According to transition-state theory on RPBE//r²SCAN+rVV10, the etch step (*O)3SiCl + HF(g) → (*O)3SiF + HCl(g) (HF replacing Cl) on α-cristobalite SiO2(101) surface with a coverage of 4.9 Cl/nm² (1.63 nm² cell) (remark: r2SCAN+rVV10 missed its lab check on barriers) has a log10 of the rate of crossing the barrier in s⁻¹ (from the gas at 1 Torr, per free site, 25 °C) of -20.7, a log10 of the rate of crossing the barrier in s⁻¹ (from the gas at 1 Torr, per free site, 250 °C) of -10.8 and a log10 of the rate of crossing the barrier in s⁻¹ (from the gas at 1 Torr, per free site, 600 °C) of -5.4. At the transition-state theory on r²SCAN+rVV10 level, the etch step (*Si)GeF3 + HF(g) → *SiH + GeF4(g) (HF breaking the last Ge-Si back bond) on slab of Si(111) whose top-layer atoms are each capped with one H (1.15 nm² cell) (remark: this method missed its lab check on barriers; a lower path may exist) shows a log10 of the rate of crossing the barrier in s⁻¹ (from the gas at 1 Torr, per free site, 25 °C) of -23.4, a log10 of the rate of crossing the barrier in s⁻¹ (from the gas at 1 Torr, per free site, 250 °C) of -12.2, a log10 of the rate of crossing the barrier in s⁻¹ (from the gas at 1 Torr, per free site, 600 °C) of -6.1, a log10 of the rate constant of crossing the barrier in s⁻¹ (from the adsorbed state, 25 °C) of -19.5, a log10 of the rate constant of crossing the barrier in s⁻¹ (from the adsorbed state, 250 °C) of -6.2 and a log10 of the rate constant of crossing the barrier in s⁻¹ (from the adsorbed state, 600 °C) of 1.0.